[r²SCAN+U+rVV10] cesium nickel chloride in P63/mmc, No. 194: density of states effective mass for electrons = 13 m₀, CB effective density of states at room temperature = 1.2e+21 cm^-3, splitting between the lowest CB and the next like-spin CB = 0.00 eV, hole effective mass mh* = 4.5 m₀, valence-band density-of-states effective mass = 9.6 m₀, effective density of states in the valence band at room temperature = 7.5e+20 cm^-3
[r²SCAN+rVV10] C15H12N2O4 in P-1, No. 2: density of states effective mass for electrons = 12 m₀, CB effective density of states at room temperature = 1.1e+21 cm^-3, energy separation between the two lowest conduction bands = 0.09 eV, hole effective mass mh* = 25 m₀, valence-band density-of-states effective mass = 9.3 m₀, effective density of states in the valence band at room temperature = 7.1e+20 cm^-3
[r²SCAN+U] Li2CoRh2O6 in C2/m: density of states effective mass for electrons = 17 m₀, CB effective density of states at room temperature = 1.8e+21 cm^-3, splitting between the lowest CB and the next like-spin CB = 1.29 eV, hole effective mass mh* = 4.8 m₀, valence-band density-of-states effective mass = 7.3 m₀, effective density of states in the valence band at room temperature = 5e+20 cm^-3
[r²SCAN+rVV10] Fr2SeI4 in I4/mmm, No. 139: density of states effective mass for electrons = 3.0 m₀, CB effective density of states at room temperature = 1.3e+20 cm^-3, energy separation between the two lowest conduction bands = 0.78 eV, hole effective mass mh* = 6.7 m₀, valence-band density-of-states effective mass = 10 m₀, effective density of states in the valence band at room temperature = 8e+20 cm^-3
[r2SCAN] TlSeO4 in R32, No. 155: density of states effective mass for electrons = 0.73 m₀, CB effective density of states at room temperature = 1.6e+19 cm^-3, energy separation between the two lowest conduction bands = 2.59 eV, hole effective mass mh* = 5.6 m₀, valence-band density-of-states effective mass = 11 m₀, effective density of states in the valence band at room temperature = 8.7e+20 cm^-3
[r²SCAN+rVV10] C11H8Cl2N2O2 in P-1: density of states effective mass for electrons = 3.8 m₀, CB effective density of states at room temperature = 1.9e+20 cm^-3, energy separation between the two lowest conduction bands = 0.05 eV, hole effective mass mh* = 5.1 m₀, valence-band density-of-states effective mass = 4.0 m₀, effective density of states in the valence band at room temperature = 2e+20 cm^-3
[r²SCAN+rVV10] InTlICl in R3m, No. 160: density of states effective mass for electrons = 1.3 m₀, CB effective density of states at room temperature = 3.9e+19 cm^-3, energy separation between the two lowest conduction bands = 1.65 eV, hole effective mass mh* = 0.33 m₀, valence-band density-of-states effective mass = 0.35 m₀, effective density of states in the valence band at room temperature = 5.1e+18 cm^-3
[r2SCAN] YAg5Se4 in Immm: density of states effective mass for electrons = 0.077 m₀, CB effective density of states at room temperature = 5.3e+17 cm^-3, energy separation between the two lowest conduction bands = 1.50 eV, hole effective mass mh* = 0.23 m₀, valence-band density-of-states effective mass = 0.53 m₀, effective density of states in the valence band at room temperature = 9.8e+18 cm^-3